Simulation summary

[r2SCAN] Sc3AsOS (P21/m): wavelength (dip in reflectance) = 460 nm, reflectance (dip in reflectance) = 24 %
[r2SCAN] Ba4Bi3InO12 (Im-3m): wavelength (dip in reflectance) = 720 nm, reflectance (dip in reflectance) = 2 %
[r2SCAN] MnZn2Ga (I4/mmm): wavelength (dip in reflectance) = 670 nm, reflectance (dip in reflectance) = 49 %
[r2SCAN] Cu2Ag3Zn4 (C2/m): wavelength (dip in reflectance) = 430 nm, reflectance (dip in reflectance) = 51 %